crystal & space group & case & theory & frequency at which the normalised accumulated lattice thermal conductivity reaches 50% [cm⁻¹] & frequency at which the normalised accumulated lattice thermal conductivity reaches 90% [cm⁻¹] \\
\hline
BaIn2F8 & C2/m & at 300 K & DFT (r2SCAN) & 61 & 194 \\
BiRuS & P2$_{1}$/c & T = 300 K & DFT (r2SCAN) & 41 & 79 \\